Calculations on ZrWS4 (Cm) with HSE06+D3(BJ) yield a compression modulus of 61 GPa.
With WC, we obtain for Cs1 In1 Te2 (I-4m2) a wavenumber of the lowest-lying optical phonon at the Brillouin zone centre (negative if imaginary) of 44.36 cm-1.
Calculations on Ga1 Na1 Si1 (P63/mmc) with DFT (r2SCAN) yield an E_form of -0.14 eV/atom.
With DFT-LDA, we obtain for Mg1 Se6 Zn5 (P3m1) a V/N of 22.2 Å³ per atom.
With DFT (r2SCAN), we obtain for Cs1 Ge2 K1 Pd1 (P-6m2) (+2% biaxial strain in the (10-10) plane) (remark: without LO-TO splitting) a maximum zone-center phonon frequency (no LO-TO splitting) of 367 cm-1.
With DD-r2SCANH, we obtain for Pb4CdSTe4 (R-3m) (-0.8% biaxial strain in the (0001) plane) a calculated E_g^dir of 1.184 eV.
Calculations on Al1 Cd1 Ir1 Rh1 (F-43m) with hybrid DFT (HSE06) yield a V/N of 14.8 Å³ per atom.
Calculations on Ge1 Si3 Ti2 (P4/nmm) with AM05 (remark: doubtful: it includes the strain energy of another functional's geometry) yield an E_form of -0.46 eV/atom.
Calculations on Mo4 O16 Pb1 Sn3 (R3) with hybrid DFT (HSE06) yield a density ρ of 4.641 g/cm3, a mean nearest-neighbour (NN) spacing of 1.824 Å, a length of lattice vector a of 10.64 Å, a unit-cell edge length c of 13.18 Å, a mean interatomic distance between tin and its 3 nearest neighbouring atoms of 2.158 Å and a mean interatomic distance between lead and its 3 nearest neighbouring atoms of 2.343 Å.
Calculations on Ag1 Ge1 (Cmcm) with DFT (r2SCAN) (remark: doubtful) yield a mean magnitude of the group velocity on the Fermi surface of 9.557 10⁵ m/s.
Calculations on Ge1 Pb4 Sn3 (Amm2) (-1.6% biaxial strain in the (010) plane) with DFT (r2SCAN) yield a V/N of 36.1 Å³ per atom.
Calculations on Cu2 In1 La1 O4 (P-3m1) with SevenNet-0 (machine-learned potential) yield a compression modulus of 100 GPa.
Calculations on Co2 Y3 Zn1 (P4/mmm) with DFT-LDA (remark: doubtful) yield a V/N of 18.4 Å³ per atom.
With mBEEF, we obtain for Ga1 Li1 S1 Se1 (I212121) a V/N of 21.6 Å³ per atom.
With r2SCAN+SOC, we obtain for Mo1 Si2 Zr1 (P21/m) (on the lattice of ZrTiSi2) an average DOS within approximately ±0.2 eV of the Fermi level of 0.641 states/eV per atom.
With DFT (r2SCAN), we obtain for KInTe2 (I-4m2) an E_form of -0.84 eV/atom.
Calculations on Br2 Co1 F2 K2 (C2/m) with TASK yield a maximum site-projected spin moment of 2.719 μB.
Calculations on Cr1 Ni5 (Cmmm) (on the lattice of WNi5) with r2SCAN+rVV10 yield a calculated energy gap of 0.00 eV.
Calculations on B1 Ca3 N3 (P4/mmm) with rev-vdW-DF2 yield an E_form of -1.27 eV/atom.
Calculations on Ge1 Mg1 N2 (R3m) (+1% uniaxial strain along [0001], other dimensions held) with DFT (r2SCAN) yield a mean nearest-neighbour (NN) spacing of 1.878 Å, a minimum first-shell distance around Ge of 1.761 Å and a distance from germanium to the furthest atom in its first coordination sphere of 1.761 Å.
With r2SCAN+D3(BJ), we obtain for CH3Cl (Cmc21) (at 6 GPa) (remark: without LO-TO splitting) a maximum zone-center phonon frequency (no LO-TO splitting) of 3232 cm-1.
Calculations on C1 Cs1 O3 (R-3c) with TM yield a V/N of 23.0 Å³ per atom.
With BEEF-vdW, we obtain for LuNiCuZn (R3m) an average DOS within approximately ±0.2 eV of the Fermi level of 0.544 states/eV per atom and a mean magnitude of the group velocity on the Fermi surface of 5.612 10⁵ m/s.
With HSE12, we obtain for Bi2 Cd1 Se2 Te2 (C2) (on the lattice of CdIn2Te2Se2) a calculated E_g^dir of 1.402 eV.
Calculations on K4 Sb2 Zn1 (R-3m) with PET-MAD-S 1.6 (machine-learned potential) yield a wavenumber of the lowest-lying optical phonon at the Brillouin zone centre (negative if imaginary) of 26.60 cm-1.
With DFT (r2SCAN), we obtain for TiZn3Ga3 (R-3m) an electron-phonon resistivity at 300 K of 16.4 micro-ohm cm.
Calculations on AuPt2Zn (P4/mmm) with DFT (r2SCAN) yield an E_form of -0.28 eV/atom.
Calculations on Pd3 W1 (I4/mmm) (at 10 GPa) with DFT (r2SCAN) yield a V/N of 14.2 Å³ per atom.
With SCAN, we obtain for Hg1 K1 Rb1 Te1 (F-43m) a calculated energy gap of 2.20 eV.
With hybrid DFT (HSE06), we obtain for CoSb2-type IrN2 (-1.2% biaxial strain in the (010) plane) a length of lattice vector a of 4.744 Å, a cell length b of 4.889 Å, a unit-cell edge length c of 4.784 Å, a density ρ of 13.86 g/cm3, a mean nearest-neighbour (NN) spacing of 1.610 Å and a minimum first-shell distance around N of 1.409 Å.
With MN15, we obtain for Bi1 Br1 Ca2 (R-3m) (-1% uniaxial strain along [0001]) a calculated E_g^dir of 1.814 eV.
Calculations on Al2Si2SO5 (Cm) with hybrid DFT (HSE06) yield an ω_max(Γ) of the simulation cell of 905.3 cm-1 and an AlSiO3–AlSiS3 mixing energy (P-31m endmembers as reference) of 76.41 meV/atom.